Computed values

Q: What does rMS-RPBEl give for a neutral Pt vacancy in Ca2PtGe2 (space group C2/m) (30-atom cell, from the pure elements) (remark: doubtful: it includes the strain energy of another functional's geometry)?
A: The E_form is 2.45 eV.

Task: estimate the hybrid DFT (HSE06) result for a neutral Ge vacancy in YIr6Ge3Si (space group P-6m2) (33-atom cell, from the pure elements) (remark: doubtful: it includes the strain energy of another functional's geometry).
Answer: E_form 3.97 eV

Task: estimate the hybrid DFT (HSE06) result for a neutral Ni vacancy (next to 4 In and 8 Ni) in TaNi6In (space group P4/mmm) (32-atom cell, from the pure elements) (remark: doubtful: it includes the strain energy of another functional's geometry).
Answer: E_form 0.94 eV

Q: What does PET-OMat-S (machine-learned potential) give for the neutral Ba vacancy (3-fold site) in Ba9In4 (space group No. 2) (supercell size: 26 atoms, chemical potential limit: In-rich)?
A: The E_form is 0.51 eV.

Task: estimate the hybrid DFT (HSE06) result for the neutral Ni vacancy (site 2 of 2) in Ni4Ag3In3 (space group No. 164) (30-site supercell, all Δμ = 0 relative to the elemental phases) (remark: doubtful: it includes the strain energy of another functional's geometry).
Answer: E_form -0.15 eV

Q: What does PET-OMat-S (machine-learned potential) give for the neutral Ru vacancy (site 5 of 5) in Ru5Rh (space group No. 12) (supercell size: 36 atoms, chemical potential limit: Rh-rich)?
A: The E_form is 2.88 eV.

Q: What does hybrid DFT (HSE06) give for neutral antisite Ni on the Zr sublattice in Zr3PtNi2Zn3 (space group No. 157) (27-site supercell, all Δμ = 0 relative to the elemental phases) (remark: doubtful: it includes the strain energy of another functional's geometry)?
A: The E_form is 2.26 eV.

Task: estimate the rev-vdW-DF2 result for the neutral S vacancy (site 1 of 3) in Ba2Sn3S8 (space group No. 12) (26-site supercell, all Δμ = 0 relative to the elemental phases) (remark: doubtful: it includes the strain energy of another functional's geometry).
Answer: E_form 1.68 eV

Task: estimate the hybrid DFT (HSE06) result for neutral antisite Sc on the Y sublattice (7-fold site) in La2Y2Sc2O9 (space group No. 8) (30-site supercell, all Δμ = 0 relative to the elemental phases) (remark: doubtful: it includes the strain energy of another functional's geometry).
Answer: E_form -0.25 eV

Task: estimate the r2SCAN+SOC result for the neutral Pd vacancy (site 2 of 2) in Pd3Cu3Sn2 (space group No. 25) (32-site supercell, all Δμ = 0 relative to the elemental phases) (remark: doubtful: it includes the strain energy of another functional's geometry).
Answer: E_form 1.02 eV

Task: estimate the vdW-DF2 result for a neutral Ca vacancy (site 1 of 2) in Ca4MgSe5 (space group R-3m) (30-atom cell, from the pure elements) (remark: doubtful: it includes the strain energy of another functional's geometry).
Answer: E_form 6.27 eV

Q: What does DFT (r2SCAN) give for the neutral Cd vacancy (site 1 of 5) in Cd5ZnS3Se3 (space group No. 6) (24-site supercell, all Δμ = 0 relative to the elemental phases)?
A: The E_form is 4.11 eV.

Task: estimate the LAK result for neutral antisite vanadium on the Ru sublattice in TiV2Ru (space group No. 216) (32-site supercell, all Δμ = 0 relative to the elemental phases) (remark: doubtful: it includes the strain energy of another functional's geometry).
Answer: E_form 1.30 eV

Q: What does DFT-PBEsol give for a neutral Hf-on-Pd antisite (site 2 of 5) in HfMnPd14 (space group P4/mmm) (32-atom cell, from the pure elements)?
A: The E_form is -3.25 eV.

Task: estimate the r2SCAN+D4 result for neutral antisite S on the Te sublattice (site 1 of 2) in ordered CdS0.25Te0.75 (space group No. 115) (32-site supercell, all Δμ = 0 relative to the elemental phases).
Answer: E_form -0.49 eV

Q: What does rVV10 give for the neutral Se vacancy (site 1 of 4) in ordered In0.75Ga0.25Te0.5Se0.5 (space group No. 156) (48-site supercell, all Δμ = 0 relative to the elemental phases)?
A: The E_form is 2.27 eV.

Q: What does DFT-PBEsol give for a neutral Sc vacancy (13-fold site) in Sc4Ir2Pt (space group R-3m) (28-atom cell, from the pure elements)?
A: The E_form is 3.64 eV.

Q: What does DFT (LDA) give for neutral antisite Se on the S sublattice in Y4N2S2Se (space group No. 12) (27-site supercell, all Δμ = 0 relative to the elemental phases) (remark: doubtful: it includes the strain energy of another functional's geometry)?
A: The E_form is 0.42 eV.

Task: estimate the DFT (LDA) result for the neutral As vacancy (site 5 of 6) in Ga6AlAs6Sb (space group No. 160) (42-site supercell, all Δμ = 0 relative to the elemental phases) (remark: doubtful: it includes the strain energy of another functional's geometry).
Answer: E_form 3.40 eV

Task: estimate the PET-MAD-S 1.6 (machine-learned potential) result for a neutral C interstitial in Ca2Pt4NiGe3 (space group No. 115) (30-site supercell, all Δμ = 0 relative to the elemental phases).
Answer: E_form 2.12 eV

Task: estimate the r2SCAN+D3(BJ)-ATM result for the neutral Ba vacancy in Ba2GaNbO6 (space group No. 123) (30-site supercell, all Δμ = 0 relative to the elemental phases) (remark: doubtful: it includes the strain energy of another functional's geometry).
Answer: E_form 9.66 eV

Q: What does PET-OMat-S (machine-learned potential) give for the neutral Ir vacancy (next to 3 Ca and 6 Sn) in CaIrSn (space group No. 157) (27-site supercell, all Δμ = 0 relative to the elemental phases)?
A: The E_form is 1.36 eV.

Task: estimate the rVV10 result for the neutral Zr vacancy in ZrPt2Se4Te2 (space group No. 156) (36-site supercell, all Δμ = 0 relative to the elemental phases).
Answer: E_form 4.10 eV

Task: estimate the r2SCAN+rVV10 result for a neutral Mn vacancy (next to 8 Ti) in Ti2NbMn3 (space group P4/mmm) (24-atom cell, from the pure elements) (remark: doubtful).
Answer: E_form 2.31 eV